According to rev-vdW-DF2//r2SCAN+rVV10, the reaction AlMe3 → AlMe2* + Me* (AlMe3 = trimethylaluminium) at a full inhibitor layer of (dimethylamino)trimethylsilane (bound by SiMe3(NMe2) → SiC5H14N* + ½ H2; 1.9 per nm²), less one molecule per cell, on clean Ru(0001) surface (lateral cell area: 1.57 nm²) (remark: not checked against measurements) has a reaction energy to the adsorbed products, relative to the separated reactants of -1.90 eV. According to r2SCAN+rVV10, the reaction SiH2CH3* → SiH2* + CH3* (decomposition of an adsorbed fragment; the group's CH3 moves to a surface Ge atom that is two bonds from its site, and its Si atom bonds to a surface Ge atom that is two bonds from its site) at the two atoms of one dimer (Ge-SiH2CH3 and Ge-H) on Ge-terminated Si(001)-(2×1), clean apart from the reaction site, with Ge as the top atomic layer (2.36 nm² slab cell) (remark: not checked against measurements; a state with two lone dangling bonds may have a lower, spin-polarized form) has a reaction energy ΔE of 0.12 eV.